Calculated properties

Formula; Space group; System; Theory; Result
orthorhombic PbCdI4 (100) surface; Pnma, #62; -; r²SCAN+rVV10; surface energy 0.09 J/m2
Cs3Cu3P2; R-3m; -; HSE06; "theoretical least direct gap 2.04 eV; theoretical band gap with spin-orbit coupling 1.86 eV"
tetragonal MgGeV2O8; P-4, #81; -; HSE06; theoretical band gap 5.37 eV
monoclinic YSc7O12 (111) surface; C2/c, #15; -; r2SCAN; surface energy 1.10 J/m2
tetragonal Th2Pt2In; P4/mbm, #127; -; r2SCAN; formation energy -1.20 eV/atom
monoclinic CuTiVO6; P21, #4; -; r2SCAN; "density 4.76 g/cm³; cohesive energy 5.53 eV/atom"
triclinic CdAl3PbAs5 (100) surface; P1, #1; -; r2SCAN; surface energy 0.74 J/m2
β-GaAlO3; -; ion: H, by: interstitial, directions: 1; a search for hops corrected in HSE06 (with a learned potential, which alone relaxed some or all structures); migration barrier for interstitial H along the easiest path, by HSE06 0.44 eV
orthorhombic ScRhO3 (111) surface; Ibca, #73; against: GaN; r2SCAN; "semilocal ionisation energy 5.36 eV; semilocal electron affinity 4.50 eV"
monoclinic La2MgZrO6; P21/c, #14; -; r2SCAN; volume 13.2 Å³/atom
Cd3Sn; Pm-3m; (111) surface; r2SCAN; surface energy 0.40 J/m2
tetragonal barium cyanamide; -; B atom occupying a C lattice site (B_C); r²SCAN, against HSE06's band edges; "defect's acceptor level, above the valence-band top 1.39 eV; defect's deepest level, from the nearer band edge 1.39 eV; peak energy of the acceptor's emission 1.79 eV; defect's classical barrier to capture 1.24 eV"